amorphous InGaZnO4, Zn atom (neighbours O at 1.90, 1.99 and 1.99 Å; nearest metal Zn at 2.65 Å; 1.78 Å from the defect) at an O vacancy (charge +1; the missing O was bonded to 1 Ga and 3 Zn; nearest metals Zn at 1.8 Å, Zn at 1.9 Å, Zn at 2.6 Å, Ga at 3.0 Å and In at 3.4 Å) by HSE06 on r2SCAN geometries (remark: a learned potential made the glass; this form is never the stable one in HSE06) => s-channel spin population in the atom's projector augmented-wave sphere 0.052 electrons, n_p↑ − n_p↓ within the atomic PAW sphere 0.050 electrons, d-projected spin population within the atomic PAW sphere 0.009 electrons